Calculated properties

PBE gives FeCoPtNi$_{5}$ (P4/mmm) (+2.4% uniaxial strain along [110]) a mean transverse normal strain of -0.703 %.

PBE predicts that TaVN2 (P-6) (+1.5% uniaxial strain along [0001]) has a mean transverse normal strain of -0.261 %.

PBE predicts that Ti$_{2}$Mo$_{2}$CN$_{3}$ (P3m1) (-0.5% uniaxial strain along [0001]) has a mean transverse normal strain of 0.121 %.

LDA gives IrMn (P4/mmm) (+3% uniaxial strain along [110]) a mean transverse normal strain of -0.866 %.

PBEsol predicts that corundum-type In$_{2}$O$_{3}$ (+1.5% uniaxial strain along [0001]) has a mean transverse normal strain of -0.393 %.

PBEsol predicts that GeSiN2O (P21) (-2% uniaxial strain along [010]) has a mean transverse normal strain of 0.288 %.

PBE gives LaYAl$_{2}$O$_{6}$ (R32) (-2% uniaxial strain along [0001]) a mean transverse normal strain of 0.371 %.

rev-vdW-DF2 gives Sn$_{3}$Si$_{3}$C$_{4}$Ge$_{2}$ (P3m1) (-4.5% uniaxial strain along [1-100]) a mean transverse normal strain of 0.882 %.

PBEsol gives Zn$_{3}$GaAlO$_{6}$ (R3m) (-3% uniaxial strain along [0001]) a mean transverse normal strain of 0.898 %.

PBE+D3(BJ) gives Mo$_{2}$S$_{3}$Se (P3m1) (-2% uniaxial strain along [0001]) a mean transverse normal strain of 0.104 %.

PBE gives CdZnTe$_{2}$ (P-4m2) (-1.6% uniaxial strain along [001]) a mean transverse normal strain of 0.609 %.

PBEsol predicts that GaAl$_{2}$As$_{3}$ (P3m1) (+0.8% uniaxial strain along [1-100]) has a mean transverse normal strain of -0.197 %.